r2SCAN predicts that the C-Ga pair (C_O–Ga_Si) in alpha-quartz silica in P3221 (in its lowest form at each charge) (remark: the supercell may bias an open shell's anisotropy; not checked against measurements) has a lowest principal value of the defect elastic dipole, q = -1, Fermi energy at the valence-band maximum (expansion positive) of 1.4 eV, an intermediate principal component of the defect elastic dipole in charge state -1, Fermi energy at the valence-band maximum, positive for a defect that expands the host of 3.8 eV and a maximum principal elastic dipole, charge -1, EF − E_VBM = 0 (positive for expansion) of 9.3 eV.
DD-r²SCAN gives the C-Zr pair (C_O–Zr_Ga) in β-gallium oxide in C2/m (in its lowest form at each charge) (remark: the pair may not be bound; not checked against measurements) a lowest principal value of the defect elastic dipole, q = +1, Fermi energy at the valence-band maximum (expansion positive) of 0.3 eV, an intermediate principal component of the defect elastic dipole in charge state +1, Fermi energy at the valence-band maximum, positive for a defect that expands the host of 19.5 eV and a maximum principal elastic dipole, charge +1, EF − E_VBM = 0 (positive for expansion) of 20.0 eV.
HSE06 predicts that the N-Nb pair (N_O–Nb_Hf) in monoclinic hafnium oxide in P21/c (in its lowest form at each charge) (remark: not checked against measurements) has a lowest principal elastic dipole moment at charge 0 (positive sign: defect expands the lattice) of -5.7 eV, a P2 (q = 0), elastic dipole tensor eigenvalue with P1 ≤ P2 ≤ P3 (positive for expansion) of -3.2 eV and a largest eigenvalue of the defect force-dipole tensor at charge 0 (positive when the defect expands the lattice) of -1.7 eV.
DD-r²SCAN predicts that the Al-F pair (Al_Ge–F_i) in diamond-cubic germanium in Fd-3m (in its lowest form at each charge) has a lowest principal value of the defect elastic dipole, q = -2, Fermi energy at the valence-band maximum (expansion positive) of 1.1 eV, an intermediate principal component of the defect elastic dipole in charge state -2, Fermi energy at the valence-band maximum, positive for a defect that expands the host of 7.1 eV and a maximum principal elastic dipole, charge -2, EF − E_VBM = 0 (positive for expansion) of 7.1 eV.
r2SCAN predicts that Si-site Sc in sinoite (disilicon dinitride oxide) (in its lowest form at each charge) (remark: the supercell may bias an open shell's anisotropy; not checked against measurements) has a lowest principal value of the defect elastic dipole, q = +1, Fermi energy at the valence-band maximum (expansion positive) of 3.0 eV, an intermediate principal component of the defect elastic dipole in charge state +1, Fermi energy at the valence-band maximum, positive for a defect that expands the host of 13.0 eV and a maximum principal elastic dipole, charge +1, EF − E_VBM = 0 (positive for expansion) of 15.1 eV.
DD-r²SCAN gives the B-Si pair (B_Si–Si_Hf) in hafnium silicate (HfSiO4) in I41/amd (in its lowest form at each charge) (remark: the supercell may bias an open shell's anisotropy; not checked against measurements) a lowest principal value of the defect elastic dipole, q = -2, Fermi energy at the valence-band maximum (expansion positive) of -8.8 eV, an intermediate principal component of the defect elastic dipole in charge state -2, Fermi energy at the valence-band maximum, positive for a defect that expands the host of -3.1 eV and a maximum principal elastic dipole, charge -2, EF − E_VBM = 0 (positive for expansion) of 0.2 eV.
DD-r²SCAN gives the Al-Ta pair (Al_Hf–Ta_Hf) in ordered Hf0.5Zr0.5O2 in Pc (an ordered alloy, in its lowest form at each charge) (remark: the supercell may bias an open shell's anisotropy; not checked against measurements) a lowest principal value of the defect elastic dipole, q = +1, Fermi energy at the valence-band maximum (expansion positive) of -13.1 eV, an intermediate principal component of the defect elastic dipole in charge state +1, Fermi energy at the valence-band maximum, positive for a defect that expands the host of -10.1 eV and a maximum principal elastic dipole, charge +1, EF − E_VBM = 0 (positive for expansion) of -2.8 eV.
r2SCAN gives Ti-site Be in rock-salt titanium nitride in Fm-3m (remark: not checked against measurements) a lowest principal elastic dipole moment (positive sign: defect expands the lattice) of -6.3 eV, a P2, elastic dipole tensor eigenvalue with P1 ≤ P2 ≤ P3 (positive for expansion) of -6.3 eV and a largest eigenvalue of the defect force-dipole tensor (positive when the defect expands the lattice) of -2.4 eV.
HSEsol gives the Li-H pair (Li_Be–H_i) in bromellite (beryllium oxide) (in its lowest form at each charge) (remark: not checked against measurements) a lowest principal value of the defect elastic dipole, q = +1, Fermi energy at the valence-band maximum (expansion positive) of 6.4 eV, an intermediate principal component of the defect elastic dipole in charge state +1, Fermi energy at the valence-band maximum, positive for a defect that expands the host of 6.5 eV and a maximum principal elastic dipole, charge +1, EF − E_VBM = 0 (positive for expansion) of 16.1 eV.
r2SCAN predicts that the P-Ti pair (P_Si–Ti_Si) in beta-silicon nitride (in its lowest form at each charge) (remark: the supercell may bias an open shell's anisotropy; not checked against measurements) has a lowest principal value of the defect elastic dipole, q = -2, Fermi energy at the valence-band maximum (expansion positive) of 12.8 eV, an intermediate principal component of the defect elastic dipole in charge state -2, Fermi energy at the valence-band maximum, positive for a defect that expands the host of 13.7 eV and a maximum principal elastic dipole, charge -2, EF − E_VBM = 0 (positive for expansion) of 27.5 eV.
RPBE predicts that Ni on W's site next to a vacancy of W in W in Im-3m (in the lowest form on its migration path) (remark: the same calculation in PBEsol missed its lab check) has a lowest principal elastic dipole moment (positive sign: defect expands the lattice) of -17.1 eV, a P2, elastic dipole tensor eigenvalue with P1 ≤ P2 ≤ P3 (positive for expansion) of -16.8 eV and a largest eigenvalue of the defect force-dipole tensor (positive when the defect expands the lattice) of -16.8 eV.
DD-r²SCAN gives the Li-Zn pair (Li_Al–Zn_Al) in w-aluminum nitride (in its lowest form at each charge) (remark: not checked against measurements) a lowest principal value of the defect elastic dipole, q = -1, Fermi energy at the valence-band maximum (expansion positive) of 2.6 eV, an intermediate principal component of the defect elastic dipole in charge state -1, Fermi energy at the valence-band maximum, positive for a defect that expands the host of 14.8 eV and a maximum principal elastic dipole, charge -1, EF − E_VBM = 0 (positive for expansion) of 17.8 eV.